| formula | symmetry | case | experiment | method | remark | result |
|---|---|---|---|---|---|---|
| δ′-Ti2N | - | (001) in-plane biaxial strain of +3% | - | r2SCAN meta-GGA | - | D(E_F) 0.512 states/eV per atom; strain energy 30.05 meV/atom; direction-averaged in-plane stress σ_ip (positive for tension) 11.87 GPa |
| Sc3AlO6 | Cm | +0.8% axial strain in the [010] direction | - | GGA-PBE | - | longest O bond length in the first coordination shell 2.381 Å; ⟨ε_⊥⟩ -0.161 % |
| Ga2In2SeTe5 | - | free-standing 2D crystal | - | GGA-PBE | doubtful | ionization energy 4.3 eV |
| L12 Fe3Pt | Pm-3m | (001) in-plane biaxial strain of +1% | unstrained Fe3Pt (ordered fcc, Pm-3m): ordered moment 2.7 μB (for Fe) | GGA-PBE | - | density of states within about 0.2 eV of the Fermi energy 1.067 states/eV per atom; Fermi velocity averaged over the Fermi surface 2.896 10⁵ m/s; degree of spin polarisation around E_F -64.71 %; largest local magnetic moment (spin contribution) 2.703 Bohr magnetons; strain energy 0.125 meV/atom; direction-averaged in-plane stress σ_ip (positive for tension) 0.200 GPa |
| zinc blende InP | - | (001) in-plane biaxial strain of +2% | - | GFN1-xTB (tight binding) | - | strain energy 4.991 meV/atom; direction-averaged in-plane stress σ_ip (positive for tension) 1.499 GPa |
| HfSnS4 | P-4m2 | - | - | DFT-LDA | - | volume per atom 21 A^3/atom |
| TaSiCSn | Pmm2 | -2.4% biaxial strain in the (001) plane | - | GGA-PBEsol | doubtful | strain energy 14.82 meV/atom |
| Ag4AlGa3O8 | P-3m1 | - | - | GGA-PBE | - | electron effective mass m* 0.34 m0 |